Calculated properties

1. F adsorbed on clean Mo(100), coverage 2.5 nm⁻², 0.79 nm² cell: r²SCAN+rVV10 (remark: a rebuilt layer, which a real surface needn't reach; from a provisional projection; r2SCAN+rVV10's magnetism here may be an artefact) average F–Mo ICOHP of added F bonded to 2 Mo -2.58 eV, average F–Mo ICOBI of added F atoms coordinated to 2 Mo 0.29